r²SCAN+rVV10 run on OH-terminated amorphous TiO₂ (4.1 OH nm⁻²), reaction Ru(acac)3 → Ru(acac)2* + acac* (Ru(acac)3 = tris(acetylacetonato)ruthenium), A = 1.46 nm² per cell (remark: one patch of a glass that a learned potential made) finished: final-state (FS) bond length of the new Ru–O bond = 2.09 Å, final-state (FS) bond length of the new O–Ti bond = 2.00 Å
r²SCAN+rVV10 run on wurtzite CoO(0001) with 5.7 bridging OH per nm² (a model of cobalt's native oxide), reaction RuCp2 → Ru(C5H5)* + C5H5* (RuCp2 = bis(cyclopentadienyl)ruthenium), 1.40 nm² cell finished: final-state (FS) bond length of the new Ru–O bond = 2.05 Å, final-state (FS) bond length of the new C–Co bond = 2.18 Å
r²SCAN+rVV10 run on OH-covered Cu₂O(100) (5.6 bridging OH per nm²), a model for native Cu oxide, reaction RuCpEt(CO)2 → Ru(C5H5)(CO)2* + Et* (RuCpEt(CO)2 = dicarbonyl(cyclopentadienyl)(ethyl)ruthenium), A = 1.43 nm² per cell (remark: the path runs on past a lower product) finished: final-state (FS) bond length of the new Ru–O bond = 2.33 Å, final-state (FS) bond length of the new C–Cu bond = 1.93 Å
r²SCAN+rVV10 run on SiOCH, modeled as methylated amorphous SiO₂ with 2.8 Si-CH₃ and 1.4 OH per nm², reaction Ru(acac)2(CO)2 → Ru(acac)2(CO)* + CO (Ru(acac)2(CO)2 = bis(acetylacetonato)dicarbonylruthenium), A = 1.45 nm² per cell (remark: one patch of a glass that a learned potential made; the slab may have a lower form) finished: final-state (FS) bond length of the new Ru–O bond = 2.32 Å